First-principles data

Formula  System  Method  Remark  Result
a-GaZnO (Ga:Zn = 5:1)  O atom (bonded to 2 Ga and 1 Zn; 2.88 Å from the defect) at interstitial H (charge -1; as H on metal; nearest metals Ga at 1.5 Å, Ga at 2.0 Å, Ga at 3.2 Å, Zn at 3.3 Å and Ga at 3.6 Å)  LAK on r²SCAN geometries  such values missed their lab check; a learned potential made the glass; usually not the lowest form at this charge; includes a lasting rearrangement of the glass  quadrupole coupling C_Q of ¹⁷O 4.11 MHz
low-density non-crystalline InGaZnO₄ (mass density 5.24 g/cm³)  O atom (bonded to 2 In and 2 Ga; 3.32 Å from the defect) at interstitial H (charge -1; as H on metal; nearest metals Ga at 1.6 Å, In at 2.0 Å, Ga at 2.9 Å, Ga at 3.1 Å and Ga at 3.1 Å)  HSE06 on r²SCAN geometries  such values missed their lab check; a learned potential made the glass; usually not the lowest form at this charge  quadrupole coupling C_Q of ¹⁷O -3.00 MHz
a-In–Ga–Zn–O with cation ratio In:Ga:Zn = 5:1:3  O atom (bonded to 3 In and 1 Zn; 3.68 Å from the defect) at an O vacancy holding two H (charge +2; as one H on metal and a hydroxyl; the missing O was bonded to 3 In and 1 Ga; nearest metals Ga at 1.8 Å, In at 2.3 Å, In at 2.3 Å, In at 2.3 Å and In at 3.5 Å)  HSE06 on r²SCAN geometries  such values missed their lab check; a learned potential made the glass  quadrupole coupling C_Q of ¹⁷O 3.62 MHz
a-In–Ga–Zn–O with cation ratio In:Ga:Zn = 1:4:1  O atom (bonded to 1 In and 2 Ga; 3.91 Å from the defect) at interstitial H (charge -1; as a hydroxyl; nearest metals Ga at 2.4 Å, Zn at 2.6 Å, In at 2.8 Å, In at 2.9 Å and Ga at 3.2 Å)  HSE06 on r²SCAN geometries  such values missed their lab check; a learned potential made the glass; metals trap two of the electrons, and in HSE06 such forms are almost never as stable as charge +1; the sign means little, as η is near 1  quadrupole coupling C_Q of ¹⁷O 3.87 MHz
a-In–Ga–Zn–O with cation ratio In:Ga:Zn = 2:3:1  O atom (bonded to 3 Ga; 3.87 Å from the defect) at interstitial H (charge +1; as a hydroxyl; nearest metals Ga at 2.4 Å, Ga at 2.7 Å, In at 2.7 Å, Zn at 2.8 Å and Ga at 2.9 Å)  DFT (r2SCAN)  such values missed their lab check; a learned potential made the glass  quadrupole coupling C_Q of ¹⁷O 5.00 MHz; field-gradient asymmetry η 0.60
amorphous In-Ga oxide (In:Ga = 1:5)  O atom (bonded to 2 In and 1 Ga; 2.92 Å from the defect) at an O vacancy (charge 0; the missing O was bonded to 2 In and 2 Ga; nearest metals In at 2.0 Å, In at 2.0 Å, Ga at 2.1 Å, Ga at 2.5 Å and Ga at 3.1 Å)  LAK on r²SCAN geometries  such values missed their lab check; a learned potential made the glass  quadrupole coupling C_Q of ¹⁷O 4.75 MHz
a-In–Ga–Zn–O with cation ratio In:Ga:Zn = 3:1:2  O atom (bonded to 2 In and 2 Zn; 3.04 Å from the defect) at interstitial H (charge -1; as H on metal; nearest metals In at 1.8 Å, Zn at 1.8 Å, In at 2.8 Å, Zn at 2.8 Å and Zn at 3.0 Å)  HSE06 on r²SCAN geometries  such values missed their lab check; a learned potential made the glass; usually not the lowest form at this charge; includes a lasting rearrangement of the glass  quadrupole coupling C_Q of ¹⁷O -2.56 MHz
a-In–Ga–Zn–O with cation ratio In:Ga:Zn = 1:1:2  O atom (neighbours Ga at 1.88 Å (which has 4 O), Zn at 1.96 Å (3 O), Zn at 2.06 Å (4 O), Zn at 2.17 Å (4 O); 2.98 Å from the defect) at an O vacancy holding one H (charge -1; as H on metal; the missing O was bonded to 1 In, 1 Ga and 2 Zn; nearest metals Zn at 2.0 Å, Ga at 2.0 Å, In at 2.1 Å, Zn at 2.3 Å and Zn at 3.4 Å)  DFT (r2SCAN)  such values missed their lab check; a learned potential made the glass; it may ionize in a larger cell; metals trap two of the electrons, and in HSE06 such forms are almost never as stable as charge +1  quadrupole coupling C_Q of ¹⁷O 2.49 MHz; field-gradient asymmetry η 0.46
a-InZnO (In:Zn = 1:1)  O atom (bonded to 2 In and 2 Zn at 1.97 to 2.22 Å), pristine, quenched model 2  HSE06 on r²SCAN geometries  such values missed their lab check; a learned potential made the glass  quadrupole coupling C_Q of ¹⁷O -1.68 MHz
a-In–Ga–Zn–O with cation ratio In:Ga:Zn = 10:1:1  O atom (bonded to 4 In at 2.16 to 2.29 Å), pristine, quenched model 2  HSE06 on r²SCAN geometries  such values missed their lab check; a learned potential made the glass  quadrupole coupling C_Q of ¹⁷O -3.54 MHz
non-crystalline Ga₂O₃  O atom (bonded to 4 Ga; 3.29 Å from the defect) at an O vacancy holding one H (charge -1; as H on metal; the missing O was bonded to 3 Ga; nearest metals Ga at 1.8 Å, Ga at 1.9 Å, Ga at 2.4 Å, Ga at 3.3 Å and Ga at 3.6 Å)  LAK on r²SCAN geometries  such values missed their lab check; a learned potential made the glass; metals trap two of the electrons, and in HSE06 such forms are almost never as stable as charge +1; the sign means little, as η is near 1  quadrupole coupling C_Q of ¹⁷O 2.65 MHz
a-In–Ga–Zn–O with cation ratio In:Ga:Zn = 1:3:6  O atom (bonded to 1 Ga and 2 Zn; 2.50 Å from the defect) at an O vacancy holding one H (charge -1; as H on metal; the missing O was bonded to 1 In, 2 Ga and 1 Zn; nearest metals Ga at 1.7 Å, Ga at 1.7 Å, Zn at 1.9 Å, In at 2.6 Å and Ga at 3.2 Å)  DFT (r2SCAN)  such values missed their lab check; a learned potential made the glass; metals trap two of the electrons, and in HSE06 such forms are almost never as stable as charge +1  quadrupole coupling C_Q of ¹⁷O 4.92 MHz; field-gradient asymmetry η 0.55
a-In–Ga–Zn–O with cation ratio In:Ga:Zn = 3:1:1  O atom (bonded to 3 In; 3.03 Å from the defect) at an O vacancy holding two H (charge +2; as one H on metal and a hydroxyl; the missing O was bonded to 3 In; nearest metals In at 1.8 Å, In at 2.5 Å, In at 2.7 Å, Zn at 3.3 Å and In at 3.5 Å)  HSE06 on r²SCAN geometries  such values missed their lab check; a learned potential made the glass  quadrupole coupling C_Q of ¹⁷O 5.29 MHz
a-In–Ga–Zn–O with cation ratio In:Ga:Zn = 2:2:1  O atom (bonded to 1 In, 1 Ga and 1 Zn at 1.84 to 2.05 Å) (the higher in coupling of 2 such), pristine, quenched model 6  LAK on r²SCAN geometries  such values missed their lab check; a learned potential made the glass  quadrupole coupling C_Q of ¹⁷O 5.10 MHz
a-In–Ga–Zn–O with cation ratio In:Ga:Zn = 2:1:1  O atom (bonded to 1 Ga and 2 Zn at 1.85 to 2.00 Å), pristine, quenched model 2  DFT (r2SCAN)  such values missed their lab check; a learned potential made the glass  quadrupole coupling C_Q of ¹⁷O 5.74 MHz; field-gradient asymmetry η 0.47
a-InZnO (In:Zn = 1:5)  O atom (bonded to 1 In and 3 Zn; 2.59 Å from the defect) at interstitial H (charge -1; as a hydroxyl; nearest metals Zn at 2.3 Å, Zn at 2.4 Å, Zn at 2.4 Å, Zn at 2.5 Å and In at 2.8 Å)  LAK on r²SCAN geometries  such values missed their lab check; a learned potential made the glass; it may ionize in a larger cell; metals trap two of the electrons, and in HSE06 such forms are almost never as stable as charge +1  quadrupole coupling C_Q of ¹⁷O -1.79 MHz
amorphous In-Zn oxide (In:Zn = 1:2)  O atom (bonded to 2 In and 2 Zn; 2.76 Å from the defect) at interstitial H (charge -1; as H on metal; nearest metals Zn at 1.6 Å, In at 2.0 Å, Zn at 2.3 Å, Zn at 2.8 Å and In at 3.3 Å)  LAK on r²SCAN geometries  such values missed their lab check; a learned potential made the glass; usually not the lowest form at this charge  quadrupole coupling C_Q of ¹⁷O 1.93 MHz
a-In–Ga–Zn–O with cation ratio In:Ga:Zn = 1:3:2  O atom (bonded to 3 Ga at 1.84 to 2.08 Å), pristine, quenched model 7  HSE06 on r²SCAN geometries  such values missed their lab check; a learned potential made the glass  quadrupole coupling C_Q of ¹⁷O 5.29 MHz
a-InZnO (In:Zn = 1:3)  O atom (bonded to 1 In and 3 Zn; 2.75 Å from the defect) at an O vacancy holding two H (charge 0; as two H on metals; the missing O was bonded to 1 In and 3 Zn; nearest metals Zn at 1.9 Å, Zn at 2.1 Å, Zn at 2.2 Å, In at 2.3 Å and Zn at 3.0 Å)  DFT (r2SCAN)  such values missed their lab check; a learned potential made the glass  quadrupole coupling C_Q of ¹⁷O 2.87 MHz; field-gradient asymmetry η 0.28
amorphous In-Ga-Zn oxide (In:Ga:Zn = 5:1:6)  O atom (bonded to 2 In and 2 Zn; to 1 In and 2 Zn without the defect; 3.14 Å from the defect) at an O vacancy (charge +2; the missing O was bonded to 2 In and 1 Ga; nearest metals In at 2.2 Å, Ga at 2.5 Å, Zn at 3.2 Å, Zn at 3.3 Å and In at 3.3 Å)  DFT (r2SCAN)  such values missed their lab check; a learned potential made the glass; includes a lasting rearrangement of the glass; the sign means little, as η is near 1  quadrupole coupling C_Q of ¹⁷O -2.83 MHz; field-gradient asymmetry η 0.95
amorphous In-Ga-Zn oxide (In:Ga:Zn = 1:1:4)  O atom (bonded to 1 In and 3 Zn; 3.32 Å from the defect) at interstitial H (charge -1; as a hydroxyl; nearest metals Zn at 2.2 Å, Zn at 2.7 Å, In at 2.7 Å, Zn at 2.7 Å and Zn at 2.8 Å)  LAK on r²SCAN geometries  such values missed their lab check; a learned potential made the glass; it may ionize in a larger cell; metals trap two of the electrons, and in HSE06 such forms are almost never as stable as charge +1  quadrupole coupling C_Q of ¹⁷O 2.86 MHz
a-InGaO (In:Ga = 3:1)  O atom (bonded to 3 Ga; 2.76 Å from the defect) at interstitial H (charge -1; as H on metal; nearest metals In at 1.8 Å, In at 2.0 Å, Ga at 3.3 Å, Ga at 3.4 Å and Ga at 3.5 Å)  DFT (r2SCAN)  such values missed their lab check; a learned potential made the glass; usually not the lowest form at this charge; includes a lasting rearrangement of the glass  quadrupole coupling C_Q of ¹⁷O 5.30 MHz; field-gradient asymmetry η 0.13
a-GaZnO (Ga:Zn = 1:5)  O atom (bonded to 1 Ga and 3 Zn; 2.84 Å from the defect) at an O vacancy (charge 0; the missing O was bonded to 1 Ga and 3 Zn; nearest metals Zn at 1.3 Å, Zn at 1.6 Å, Zn at 1.8 Å, Ga at 2.3 Å and Zn at 3.3 Å)  HSE06 on r²SCAN geometries  such values missed their lab check; a learned potential made the glass; the sign means little, as η is near 1  quadrupole coupling C_Q of ¹⁷O -3.48 MHz
a-In–Ga–Zn–O with cation ratio In:Ga:Zn = 2:1:2  O atom (bonded to 4 In and 1 Zn; 3.53 Å from the defect) at an O vacancy holding one H (charge +1; as H on metal; the missing O was bonded to 2 Ga and 1 Zn; nearest metals Ga at 1.8 Å, Zn at 2.1 Å, Ga at 2.3 Å, Zn at 2.9 Å and In at 3.2 Å)  DFT (r2SCAN)  such values missed their lab check; a learned potential made the glass; the sign means little, as η is near 1  quadrupole coupling C_Q of ¹⁷O 1.75 MHz; field-gradient asymmetry η 0.94
amorphous In-Ga-Zn oxide (In:Ga:Zn = 4:2:3)  O atom (bonded to 3 In; 2.61 Å from the defect) at an O vacancy holding two H (charge +2; as one H on metal and a hydroxyl; the missing O was bonded to 2 In and 2 Ga; nearest metals Ga at 1.8 Å, Ga at 2.2 Å, In at 2.4 Å, In at 2.5 Å and Zn at 3.5 Å)  HSE06 on r²SCAN geometries  such values missed their lab check; a learned potential made the glass  quadrupole coupling C_Q of ¹⁷O 5.68 MHz
amorphous In-Ga oxide (In:Ga = 1:2)  O atom (bonded to 3 Ga; 3.70 Å from the defect) at interstitial H (charge -1; as a hydroxyl; nearest metals Ga at 2.4 Å, In at 2.5 Å, In at 2.8 Å, Ga at 2.9 Å and Ga at 3.0 Å)  DFT (r2SCAN)  such values missed their lab check; a learned potential made the glass; it may ionize in a larger cell; metals trap two of the electrons, and in HSE06 such forms are almost never as stable as charge +1  quadrupole coupling C_Q of ¹⁷O 6.28 MHz; field-gradient asymmetry η 0.26